When SiC in P6<sub>3</sub>/mmc is calculated with LAK (remark: doubtful: it includes the strain energy of another functional's geometry), the E − E(P3m1) is 912.7 meV/atom.